Simulation summary

* gaseous BMe(NH2), name: amido(methyl)boron: binary-encounter-Bethe (BEB) theory on G0W0 levels//ωB97X-D3(BJ) (remark: not checked against measurements) electron-impact ionization rate constant (Maxwellian EEDF, Te = 2 eV) 4.2e-16 m³/s, electron-impact ionization rate constant (Maxwellian EEDF, Te = 3 eV) 2.4e-15 m³/s, electron-impact ionization rate constant (Maxwellian EEDF, Te = 5 eV) 1.3e-14 m³/s, electron-impact ionization rate constant (Maxwellian EEDF, Te = 10 eV) 6.1e-14 m³/s
* gaseous MoCpCl(CO), name: carbonylchloro(cyclopentadienyl)molybdenum: binary-encounter-Bethe (BEB) theory on G0W0 levels//ωB97X-D3(BJ) (remark: not checked against measurements) electron-impact ionization rate constant (Maxwellian EEDF, Te = 2 eV) 1.3e-15 m³/s, electron-impact ionization rate constant (Maxwellian EEDF, Te = 3 eV) 7.8e-15 m³/s, electron-impact ionization rate constant (Maxwellian EEDF, Te = 5 eV) 4.1e-14 m³/s, electron-impact ionization rate constant (Maxwellian EEDF, Te = 10 eV) 1.9e-13 m³/s